Simulation summary

- gaseous HfCl3(NEt2), name: trichloro(diethylamido)hafnium: G0W0@ωB97X-D3(BJ)//ωB97X-D3(BJ) (remark: not checked against measurements) negative of the energy of occupied level 7 relative to vacuum, counted from the highest, degenerate levels grouped 12.8 eV, negative of the energy of occupied level 8 relative to vacuum, counted from the highest, degenerate levels grouped 13.1 eV, negative of the energy of occupied level 9 relative to vacuum, counted from the highest, degenerate levels grouped 13.5 eV, negative of the energy of occupied level 10 relative to vacuum, counted from the highest, degenerate levels grouped 13.6 eV, negative of the energy of occupied level 11 relative to vacuum, counted from the highest, degenerate levels grouped 14.1 eV, negative of the energy of occupied level 12 relative to vacuum, counted from the highest, degenerate levels grouped 15.0 eV